Simulation summary

zincblende aluminum arsenide in F-43m
functional: RPBE
transverse optical phonon frequency at the Γ point: 340 cm-1
measured: zone-centre TO phonon 364 cm⁻¹ (zincblende)

rhombohedral chromium tribromide
functional: PBE0
remark: the highest polar mode's
transverse optical phonon frequency at the Γ point: 313 cm-1

T′-Nd2CuO4 in I4/mmm
functional: HSEsol
remark: the highest polar mode's
transverse optical phonon frequency at the Γ point: 531 cm-1

tetragonal yttrium lithium fluoride
functional: PBE+D3
remark: the highest polar mode's
transverse optical phonon frequency at the Γ point: 434 cm-1

zincblende boron phosphide in F-43m
functional: PBE0
transverse optical phonon frequency at the Γ point: 846 cm-1
measured: zone-centre TO phonon 98.8 meV, or 797 cm⁻¹

KTaO3 in Pm-3m
functional: rVV10
remark: the highest polar mode's
transverse optical phonon frequency at the Γ point: 523 cm-1

CsCl-type CsBr in Pm-3m
functional: HSE06+D3
transverse optical phonon frequency at the Γ point: 76.6 cm-1
measured: zone-centre TO phonon 77 cm⁻¹ (CsCl structure, 298 K, IR reflectivity analysis)

NaCl-type calcium selenide
functional: AM05
transverse optical phonon frequency at the Γ point: 176 cm-1
measured: zone-centre TO phonon 168 cm⁻¹